Computed values

| Crystal | Space group | Method | Result |
|---|---|---|---|
| Y4Ta2Al3C3 (yttrium tantalum aluminum carbide) | C2/c | r2SCAN meta-GGA | field gradient Vzz (Ta) 11.9 ×10²¹ V/m²; field gradient's asymmetry (Ta) 0.06; quadrupole coupling size (Ta) 914 MHz; highest NQR line (Ta) 196 MHz |
| SrHoCuS3 (strontium holmium copper sulfide) | Cmcm | r2SCAN meta-GGA | hole mass (along a) 0.59 m_e; hole mass (along c) 1.4 m_e; hole mass (along b) 2.4 m_e |
| Rb3NaSe2 | Ibam | r2SCAN+rVV10 | nearest neighbours (Na–Se) 2.96 Å; nearest neighbours (Rb–Se) 3.33 Å |
| Na3Y2RhO6 (sodium yttrium rhodium oxide) | C2/m | r2SCAN meta-GGA | electron effective mass 2.50 electron masses |
| Tb8CrTe13Cl | Cmc2_1 | r2SCAN+rVV10 | plasma frequency 0.35 eV; rms Fermi velocity 2.01 ×10⁵ m/s; resistivity times mean free path 960 ×10⁻¹⁶ Ω m²; lowest plasma frequency 0.31 eV; highest plasma frequency 0.42 eV; resistivity times mean free path along best axis 802 ×10⁻¹⁶ Ω m² |
| CuCo2Fe3(PO4)6 | P1 | r2SCAN+U | field gradient Vzz (Cu) 1.55 ×10²¹ V/m²; field gradient's asymmetry (Cu) 0.50; quadrupole coupling size (Cu) 8.24 MHz; highest NQR line (Cu) 4.29 MHz |
| BiTeCl | P6_3mc | r2SCAN+rVV10 shifted to the HSE06 gap | refractive index at 589 nm (across c) 3.67; refractive index at 589 nm (along c) 3.14 |
| intermetallic WPt12Zn3 | P4/mmm | r2SCAN meta-GGA | mean Bader charge (W) 1.46 e; mean Bader charge (Pt) -0.32 e; mean Bader charge (Zn) 0.79 e |
| Cs2CdSnO4 (cesium cadmium tin oxide) | I-4 | r2SCAN shifted to the HSE06 gap | onset of direct absorption at 1 per μm 3.43 eV; theoretical onset above band gap 0.04 eV; onset of direct absorption at 10 per μm 4.10 eV; direct absorption at 589 nm 0.00 per μm; efficiency of an ideal solar cell 0.5 μm thick by direct absorption 1.5 % |
| intermetallic NiCu2Au4 | I4/mmm | r2SCAN meta-GGA | mean Bader basin volume (Ni) 10.8 Å³; mean Bader basin volume (Cu) 11.1 Å³; mean Bader basin volume (Au) 19.3 Å³ |
| Mn2FeReO6 (manganese iron rhenium oxide) | P2_1/c | r2SCAN+U | hole mass (along b) 1.8 m_e; hole mass (at 3° from the normal to the bc plane) 2.7 m_e; hole mass (at 3° from c) 3.0 m_e |
| Sr2MgPd3Sb4 | P-4m2 | r2SCAN meta-GGA | plasma frequency 3.38 eV; rms Fermi velocity 5.49 ×10⁵ m/s; resistivity times mean free path 24.9 ×10⁻¹⁶ Ω m²; lowest plasma frequency 2.35 eV; highest plasma frequency 3.78 eV; resistivity times mean free path along best axis 20.2 ×10⁻¹⁶ Ω m² |